First-principles data

transition-state theory on r2SCAN+rVV10 predicts that the reaction Hf(NMe2)4 → Hf(NMe2)3* + NMe2* (Hf(NMe2)4 = tetrakis(dimethylamido)hafnium) at a full inhibitor layer of acetylacetone (enol) (bound by Hacac + OH* → C5H7O2* + H2O; 2.8 per nm²) on Cu₂O(100) with 5.6 bridging OH/nm² (model of native copper oxide) (A = 1.43 nm², P = 10 Pa) (remark: not checked against measurements; a higher saddle may lie on the way; an unconfirmed saddle; with estimated vibrations) has a log10 of the first-order pre-exponential factor for reaction of the adsorbed species in s⁻¹ at 250 °C of 9.9 and a decadic logarithm of the rate coefficient in s⁻¹ for reaction out of the adsorbed state at 250 °C of -17.7. transition-state theory on r2SCAN+rVV10 predicts that the reaction Mo(PhEt)2 → Mo(PhEt)* + PhEt* (Mo(PhEt)2 = bis(ethylbenzene)molybdenum) at a full inhibitor layer of aniline (bound by aniline → C6H6N* + ½ H2; 4.5 per nm²) on clean TiN(100) (A = 1.78 nm², P = 10 Pa) (remark: not checked against measurements; a surface atom is drawn up, over an unknown barrier; from a constrained structure, not a true saddle; its electronic state is in doubt; with estimated vibrations) has a log10 of the first-order pre-exponential factor for reaction of the adsorbed species in s⁻¹ at 250 °C of 12.8 and a decadic logarithm of the rate coefficient in s⁻¹ for reaction out of the adsorbed state at 250 °C of -38.1. transition-state theory on r2SCAN+rVV10 gives the reaction N-H* + PH3 → N-PH2* + H2 on amorphous Si₂N₂O with surface coverages of 1.7 nm⁻² for NH₂, 3.4 nm⁻² for OH and 3.4 nm⁻² for NH (A = 1.18 nm², P = 10 Pa) (remark: this method missed its lab check on sticking probabilities; its edge-sharing tetrahedra may be unusually reactive; one patch of a glass that a learned potential made; the slab has a lower form) a log10 of the first-order pre-exponential factor for reaction of the adsorbed species in s⁻¹ at 250 °C of 10.1 and a decadic logarithm of the rate coefficient in s⁻¹ for reaction out of the adsorbed state at 250 °C of -12.0. transition-state theory on r2SCAN+rVV10 predicts that the reaction O-[C3H9Si]* + Ru(EtCp)2 → O-Ru(EtCp)* + [C3H9Si]EtCp (Ru(EtCp)2 = bis(ethylcyclopentadienyl)ruthenium) at a full inhibitor layer of (dimethylamino)trimethylsilane (bound by SiMe3(NMe2) + H* → SiC3H9* + C2H7N; 3.4 per nm²), less one molecule per cell, on amorphous InGaZnO₄ with 6.9×10¹⁴ OH/cm² (A = 1.16 nm², P = 10 Pa) (remark: not checked against measurements; from a constrained structure, not a true saddle; one patch of a glass that a learned potential made; the slab has a lower form; with estimated vibrations) has a log10 of the first-order pre-exponential factor for reaction of the adsorbed species in s⁻¹ at 250 °C of 12.7 and a decadic logarithm of the rate coefficient in s⁻¹ for reaction out of the adsorbed state at 250 °C of -44.5.